Computed values

Within transition-state theory on HSE06-D3(BJ)//r2SCAN+rVV10, the reaction N-SiH2Me* + NH3 → N-SiHMe(NH2)* + H2 (co-reactant's ligand exchange; following N-H* + SiH3Me → N-SiH2Me* + H2; the grafted Si is bonded to one NH of the surface) on NH2/NH-terminated β-Si3N4(0001) (6.0 and 6.0 nm⁻², respectively) (1.50 nm² cell) (remark: r2SCAN+rVV10 missed its lab check on barriers) is found to have a log_10 k(300 °C) for barrier crossing by the adsorbed reactant (k in s⁻¹) of -2.2 and a log_10 k(400 °C) for barrier crossing by the adsorbed reactant (k in s⁻¹) of -0.2.
Within transition-state theory on rev-vdW-DF2//r2SCAN+rVV10, the etch step (*O)3Si(OH) + HF(g) → (*O)3SiF + H2O(g) (HF replacing OH) on amorphous SiO2 with 1.4 free OH per nm² (at the Si that starts bonded to O at 1.62, O at 1.64, O at 1.64 and O at 1.66 Å, whose 1.62 Å bond breaks, 1.45 nm² cell) (remark: r2SCAN+rVV10 missed its lab check on barriers; one patch of a glass that a learned potential made; one site of one small amorphous model; other bonds change too; the surface is metastable, as it has a lower form) is found to have a log10 of the forward rate constant (s⁻¹) at 25 °C, starting from the adsorbed reactant of -6.6, a log10 of the forward rate constant (s⁻¹) at 250 °C, starting from the adsorbed reactant of 1.4 and a log10 of the forward rate constant (s⁻¹) at 600 °C, starting from the adsorbed reactant of 5.5.
The reaction S-H* + TiCl4 → S-TiCl3* + HCl (first ligand exchange) on Ge(100)-(2×1) with one SH and one H per dimer, all SH on the same side of the dimer row (1.28 nm² cell) was studied in transition-state theory on HSE06-D3(BJ)//r2SCAN+rVV10 with a ωB97M-V cluster correction (remark: r2SCAN+rVV10 missed its lab check on barriers), where its base-10 logarithm of the rate constant (s⁻¹) at 300 °C, with the adsorbed state as the initial state equals 4.8 and its base-10 logarithm of the rate constant (s⁻¹) at 400 °C, with the adsorbed state as the initial state equals 6.0.